Task: estimate the rev-vdW-DF2 result for the band of the Si-O stretch of OH bonded to Hf and Si (mixed with the motion of the slab's own bonds; one mode per cell) at the reacting site after the step O-HfCl3* + H2O → O-HfCl2(OH)* + HCl (earlier: HfCl4 binds at O-H and loses Cl as HCl) on α-cristobalite SiO2(101) with 4.9 single silanols per nm² (1.6 nm² cell) (remark: the product may have lower forms).
Answer: mean length of the stretching bonds 1.689 Å

Task: estimate the rev-vdW-DF2 result for the band of the C-H stretch of CH3 bonded to N (the 2nd highest in wavenumber of 5 such; 4 modes per cell) at the reacting site after the step Hf(NMe2)4 → Hf(NMe2)3* + NMe2* on clean Ru(0001) (in-plane cell area of 1.0 nm²) (remark: the product may have lower forms).
Answer: mean length of the stretching bonds 1.110 Å

Q: What does r2SCAN+rVV10 give for the band of the symmetric Si-H stretch of SiH3 bonded to Ge (mixed with the antisymmetric Si-H stretch of SiH3 bonded to Si; 2 modes per cell) at the reacting site after the step Si2H6(g) → SiH3* + SiH3* (at neighbouring atoms of two dimers in one row (bare Si and bare Ge)) on Si(001)-(2×1):H surface (termination intact outside the sites involved) (in-plane cell area of 2.4 nm²) (remark: the product may have lower forms)?
A: The mean length of the stretching bonds is 1.485 Å, the Cartesian force constant between the bond's two atoms (along the bond) is 16.7 eV/Å² and the share of the named motion in the band is 53 %.

Task: estimate the r2SCAN+rVV10 result for the band of the symmetric C-H stretch of CH3 bonded to Si (3 modes per cell) at the reacting site after the step SiMe3(NMe2) → SiMe3* + NMe2* on bare m-HfO₂(1̄11) (in-plane cell area of 1.3 nm²) (remark: the product may have lower forms).
Answer: mean length of the stretching bonds 1.095 Å and Cartesian force constant between the bond's two atoms (along the bond) 29.8 eV/Å²

Task: estimate the rev-vdW-DF2 result for the band of the N-H stretch of NH bonded to two Si (2 modes per cell) on a-Si₂N₂O surface (1.7 NH₂ nm⁻², 3.4 OH nm⁻², 3.4 NH nm⁻²) (in-plane cell area of 1.2 nm²) (remark: one small patch, and a learned potential made the glass).
Answer: mean length of the stretching bonds 1.025 Å

Task: estimate the r2SCAN+rVV10 result for the band of the Ge-H stretch of GeH bonded to three Ge (mixed with the Si-H stretch of SiH bonded to Ge; one mode per cell) at the reacting site after the step SiH3* → SiH* + H2(g) (at two bonded surface atoms (Ge-SiH3 and Ge-H)) on otherwise H-terminated Ge(110) (in-plane cell area of 1.4 nm²) (remark: the product may have lower forms).
Answer: mean length of the stretching bonds 1.537 Å, Cartesian force constant between the bond's two atoms (along the bond) 15.2 eV/Å² and share of the named motion in the band 74 %

Q: What does r2SCAN+rVV10 give for the band of the symmetric N-H stretch of NH2 bonded to Si (one mode per cell) at the reacting site after the step Mo(CO)6 → Mo(CO)5* + CO on β-Si3N4(0001) with 6.0 NH2 and 6.0 NH per nm² (1.5 nm² cell) (remark: the product may have lower forms)?
A: The mean length of the stretching bonds is 1.013 Å and the Cartesian force constant between the bond's two atoms (along the bond) is 41.5 eV/Å².

Q: What does GGA-PBEsol give for the band of the Al-N stretch of NH2 bonded to Al (mixed with the motion of the slab's own bonds; the lower in wavenumber of 2 such; 2 modes per cell) at the reacting site before the step N-H* + MoO2Cl2 → N-MoO2Cl* + HCl on AlN(101̄0) slab with a single H adsorbed on every top-layer N and a single NH₂ on every top-layer Al (in-plane cell area of 0.9 nm²)?
A: The mean length of the stretching bonds is 1.843 Å.

Task: estimate the GGA-PBEsol result for the band of the antisymmetric C-H stretch of CH3 bonded to O (5 modes per cell) at the reacting site after the step O-H* + Hf(OMe)4 → O-Hf(OMe)3* + MeOH on hydroxyl-covered (0001) face of alpha-Al₂O₃ with 15.3 bridged OH groups/nm² (in-plane cell area of 1.4 nm²) (remark: the product may have lower forms).
Answer: mean length of the stretching bonds 1.109 Å

Q: What does r2SCAN+rVV10 give for the band of the antisymmetric Si-C stretch of CH3 bonded to Si (mixed with the rock of CH3 bonded to Si; one mode per cell) at the reacting site after the step O-H* + SiMe3(NMe2) → O-SiMe3* + HNMe2 on hydroxylated monoclinic ZrO2(-111), with 4.5 bridging OH per nm² (1.3 nm² cell) (remark: the product may have lower forms)?
A: The mean length of the stretching bonds is 1.869 Å, the Cartesian force constant between the bond's two atoms (along the bond) is 14.5 eV/Å² and the share of the named motion in the band is 48 %.